{"compound": "CsVCl6", "space_group": "F-43m", "method": "DFT (PBEsol)", "bulk modulus [GPa]": 6}
{"compound": "Mg6Se4TeS", "space_group": "Cm", "method": "SevenNet-0 (machine-learned potential)", "bulk modulus [GPa]": 44}
{"compound": "monoclinic Cd2Sn2P3As", "space_group": "C2, No. 5", "method": "r2SCAN meta-GGA", "bulk modulus [GPa]": 63}
{"compound": "monoclinic HfTi5N5", "space_group": "C2/m, No. 12", "method": "HSE06 hybrid DFT", "bulk modulus [GPa]": 259}
{"compound": "tetragonal Hf5MnFe4", "space_group": "P4/mmm, No. 123", "method": "MACE-MPA-0 (machine-learned potential)", "bulk modulus [GPa]": 151}
{"compound": "cubic Na3GaH6", "space_group": "Fm-3m, No. 225", "method": "SG4", "bulk modulus [GPa]": 31}
{"compound": "Zr3Ir2RhAl3", "space_group": "P-62m", "method": "MACE-MPA-0 (machine-learned potential)", "bulk modulus [GPa]": 159}
{"compound": "Ga2SiSe", "space_group": "I-42d", "method": "r2SCAN meta-GGA", "bulk modulus [GPa]": 64}
{"compound": "orthorhombic Al3B2As5", "space_group": "Imm2, No. 44", "method": "PET-OMat-S+D3(BJ) (machine-learned potential)", "bulk modulus [GPa]": 90}
{"compound": "orthorhombic MgZn5GeO8", "space_group": "Immm, No. 71", "method": "rigid-ion Morse (force field)", "bulk modulus [GPa]": 160}
{"compound": "ZrTiAg8", "space_group": "C2/m", "method": "HSE06 hybrid DFT", "bulk modulus [GPa]": 99}
{"compound": "Zr6C5O", "space_group": "C2/m", "method": "DFT (PBEsol)", "bulk modulus [GPa]": 233}
{"compound": "hexagonal Ti2FeAl3", "space_group": "P63/mmc, No. 194", "method": "SevenNet-l3i5 (machine-learned potential)", "bulk modulus [GPa]": 137}
{"compound": "tetragonal Hf4NbVGe4", "space_group": "P4/m, No. 83", "method": "HSE06 hybrid DFT", "bulk modulus [GPa]": 160}
{"compound": "Nb2WSi2", "space_group": "P4/mbm", "method": "DFT (PBEsol)", "bulk modulus [GPa]": 227}
{"compound": "orthorhombic Ni3Fe4Cu", "space_group": "Cmmm, No. 65", "method": "DFT (PBEsol)", "bulk modulus [GPa]": 201}